Computed values

With GGA-PBE, we obtain for the (010) face of In2ScYN4 (C2/m) (8.4 Å thin film) a surface energy γ of 1.89 J/m2.

With GGA-PBEsol, we obtain for the (11-20) face of SnPdAg2 (P3m1) (4.6 Å thin film) a surface energy γ of 0.92 J/m2.

Calculations on the (11-20) surface of ferroelectric LiNbO3 (R3c) (5.1 Å film) with MACE-MPA-0 (machine-learned potential) yield a surface energy γ of 0.83 J/m2.

With rigid-ion Morse (force field), we obtain for the (001) surface of CaSnO3 (Pnma) (8.4 Å film) a surface energy γ of 1.78 J/m2.

Calculations on the (10-10) surface of MgCdZnTe3 (P63mc) (7.7 Å film) with GGA-PBEsol yield a surface energy γ of 0.26 J/m2.

With GGA-PBEsol, we obtain for the (001) face of MoW (Imma) (8.9 Å thin film) a surface energy γ of 3.36 J/m2.

With SevenNet-0 (machine-learned potential), we obtain for the (0001) face of A-type scandium oxide (11.1 Å thin film) a surface energy γ of 0.39 J/m2.

Calculations on the (10-10) face of indium nitride (9.3 Å thin film) with GGA-PBE yield a surface energy γ of 1.17 J/m2.

With r²SCAN, we obtain for the (010) face of AlGa3N2P2 (Cm) (5.3 Å thin film) a surface energy γ of 1.07 J/m2.

With r²SCAN, we obtain for the (010) surface of BaNCSCl (P21/m) (9.1 Å film) (remark: doubtful: it includes the strain energy of another functional's geometry) a surface energy γ of 0.31 J/m2.

Calculations on the (100) face of stishovite (silica) (P42/mnm) (8.4 Å thin film) with SevenNet-l3i5 (machine-learned potential) yield a surface energy γ of 1.03 J/m2. When SiO2 (amorphous) is measured, the mean surface energy is 0.26 J/m² (296 K, total surface energy (enthalpy), heat of solution).

With r²SCAN, we obtain for the (0001) face of potassium phosphide (P63/mmc) (5.1 Å thin film) (remark: doubtful: it includes the strain energy of another functional's geometry) a surface energy γ of 0.24 J/m2.

Calculations on the (110) surface of vacancy-ordered double perovskite Cs2PtBr6 (Fm-3m) (11.3 Å film) with GGA-PBEsol yield a surface energy γ of 0.11 J/m2.

With r²SCAN, we obtain for the (101) face of bismuth oxytelluride (I4/mmm) (11.5 Å thin film) (remark: doubtful: it includes the strain energy of another functional's geometry) a surface energy γ of 0.44 J/m2.

With GGA-PBEsol, we obtain for the (10-10) face of TiHf2C3 (P-3m1) (5.5 Å thin film) a surface energy γ of 4.09 J/m2.

Calculations on the (100) face of MoWTaSi6 (Fmm2) (6.8 Å thin film) with r²SCAN yield a surface energy γ of 2.31 J/m2.

Calculations on the (11-20) face of YLa (P-6m2) (7.1 Å thin film) with LDA yield a surface energy γ of 1.02 J/m2.

Calculations on the (10-10) surface of Ga3AlIn2N6 (P31m) (9.9 Å film) with optB88-vdW (remark: doubtful: it includes the strain energy of another functional's geometry) yield a surface energy γ of 1.69 J/m2.

With GGA-PBE, we obtain for the (100) surface of D023-ZrGa3 (I4/mmm) (6.0 Å film) a surface energy γ of 1.29 J/m2.

Calculations on the (100) face of GaBaLiP2 (I-4m2) (7.9 Å thin film) with GGA-PBEsol yield a surface energy γ of 0.78 J/m2.

Calculations on the (110) face of Pd2ScNa (P4/mmm) (6.8 Å thin film) with PET-OMAD-S (machine-learned potential) yield a surface energy γ of 0.95 J/m2.

With PET-OMat-S (machine-learned potential), we obtain for the (100) surface of MnNbO4 (I-4m2) (3.9 Å film) a surface energy γ of 0.29 J/m2.

With GGA-PBE, we obtain for the (100) face of Ga5AsSb4 (I-4m2) (6.5 Å thin film) a surface energy γ of 0.48 J/m2.

With SevenNet-0 (machine-learned potential), we obtain for the (001) face of rock-salt scandium monosulfide (Fm-3m) (12.9 Å thin film) a surface energy γ of 0.47 J/m2.

With MACE-MPA-0 (machine-learned potential), we obtain for the (100) surface of TiNbP2 (Imm2) (5.0 Å film) a surface energy γ of 2.36 J/m2.

With vdW-DF-C09, we obtain for the (110) face of InRbS2 (I-42d) (7.8 Å thin film) (remark: doubtful: it includes the strain energy of another functional's geometry) a surface energy γ of 0.49 J/m2.

With r²SCAN, we obtain for the (010) surface of CdZnO2 (Pmn21) (18.3 Å film) a surface energy γ of 2.33 J/m2.

Calculations on the (10-10) surface of hcp Pb (P63/mmc) (12.0 Å film) with MEAM (force field) (remark: doubtful) yield a surface energy γ of 0.35 J/m2. In experiments on Pb (Fm-3m), the mean surface energy is 0.62 J/m² (high temperature, printed temperature unit doubtful).

Calculations on the (110) face of NiRuGe2 (P4/mmm) (6.5 Å thin film) with PET-OMat-S (machine-learned potential) yield a surface energy γ of 0.70 J/m2.

Calculations on the (010) surface of TaWMo3 (Cm) (6.7 Å film) with EAM (force field) yield a surface energy γ of 2.24 J/m2.

With revPBE, we obtain for the (001) surface of HfCuGe (I4/mmm) (13.3 Å film) (remark: doubtful: it includes the strain energy of another functional's geometry) a surface energy γ of 1.69 J/m2.

Calculations on the (010) face of Pt2SSe2Te (Cm) (5.7 Å thin film) with GGA-PBE (remark: doubtful: it includes the strain energy of another functional's geometry) yield a surface energy γ of 0.81 J/m2.